We ran HSE06 on CrTeSe4 (P2/m) and found that its calculated energy band gap is 0.00 eV.

When Hg2Zn3S4Se (Cm) is calculated with r²SCAN+D4, the calculated energy band gap is 1.03 eV.

When the (110) surface of Ti4RhAg (P4/mmm) (8.5 Å film) is calculated with optB88-vdW, the calculated energy band gap is 0.00 eV.

When a (11-20)-oriented surface of V2GaC MAX phase (4.4 Å film) is calculated with LDA, the calculated energy band gap is 0.00 eV.

We ran PBEsol on a (1 1 0)-oriented surface of MgCoZn12 (C2/m) (11.7 Å film) and found that its calculated energy band gap is 0.00 eV.

We ran PBEsol on Hf2PtNiGe2 (Cm) and found that its calculated energy band gap is 0.75 eV.

When the (100) surface of CaNiPN (P4/nmm) (7.2 Å film) is calculated with HSEsol, the calculated energy band gap is 0.00 eV.

We ran HSE06 on Ba2SrMg3O6 (C2) and found that its calculated energy band gap is 4.71 eV.

We ran HSE06 on Ga8N2As3PSb2 (C2) and found that its calculated energy band gap is 1.15 eV.

When Sr3CaIr2Au2In8 (Cm) is calculated with PBEsol, the calculated energy band gap is 0.00 eV.

When a (001) film of TaSn (about 11 Å thick, with Ga for the outermost Sn) is calculated with r²SCAN, the calculated energy band gap is 0.00 eV.

When BaRu2O6 (P-31m) is calculated with r²SCAN, the calculated energy band gap is 0.00 eV.

When a (0001)-oriented surface of Zn4Al3 (P6_3/m) (11.5 Å film) is calculated with HSE06, the calculated energy band gap is 0.00 eV.

We ran HSE06+D3 on a sheet of Hf3S5Te (P31m) (4 layers) and found that its calculated energy band gap is 1.45 eV.

We ran r²SCAN on RbNbO3 (R3m) and found that its calculated energy band gap is 3.05 eV.

When a (10-10)-oriented surface of Na6OTe2 (P-3m1) (17.6 Å film) is calculated with HSE12s, the calculated energy band gap is 1.97 eV.

When a (10-11)-oriented surface of Zr6Mn7 (R-3m) (4.2 Å film) is calculated with HISS, the calculated energy band gap is 0.00 eV.

When Cu2LaSbO2SSe (Imm2) is calculated with B3PW91, the calculated energy band gap is 2.64 eV.

We ran HSE06 on Pb5MgSe3S3 (P4/mmm) and found that its calculated energy band gap is 0.84 eV.

We ran HSE06 on the (11-20) surface of Nb2CuC (P63/mmc) (6.2 Å film) and found that its calculated energy band gap is 0.00 eV.

We ran HISS on a (11-20)-oriented surface of ZrCuGa (P-6m2) (4.1 Å film) and found that its calculated energy band gap is 0.00 eV.

When a (1 0 0)-oriented surface of Cu3Al5 (C2/m) (4.6 Å film) is calculated with AM05, the calculated energy band gap is 0.00 eV.

When CsAgSnCl6 (P312) is calculated with PBEsol, the calculated energy band gap is 1.72 eV.

When a (110) film of KNa2P (about 8 Å thick (on the ordered crystal's own axes), with In for the outermost Na) is calculated with HSE12, the calculated energy band gap is 0.00 eV.

We ran r²SCAN on a (1 0 0)-oriented surface of BaY2O2 (I4/mmm) (7.9 Å film) and found that its calculated energy band gap is 0.00 eV.

We ran HSE06 on Ba2GeO2Te2 (P2_1/m) and found that its calculated energy band gap is 1.50 eV.

We ran HSE12s on a (1 0 0)-oriented surface of BaPtGa (P4/nmm) (4.6 Å film) and found that its calculated energy band gap is 0.00 eV.

We ran HISS on a (1 0 0)-oriented surface of Au9Sn (C2/m) (18.6 Å film) and found that its calculated energy band gap is 0.00 eV.

When Hg2Zn8S2Te7Se (C2) is calculated with r²SCAN, the calculated energy band gap is 0.94 eV.

When Co2B (I4/mcm) is calculated with vdW-DF, the calculated energy band gap is 0.00 eV. Experimentally, Co2B (I4/mcm) has a band gap of 0 eV (a metal, no gap).

We ran HSE06 on a (10-10)-oriented surface of Mg2Ni3In (P6_3/mmc) (8.8 Å film) and found that its calculated energy band gap is 0.00 eV.

When the (001) surface of Ta2NbMo8 (C2/m) (6.8 Å film) is calculated with PBEsol, the calculated energy band gap is 0.00 eV.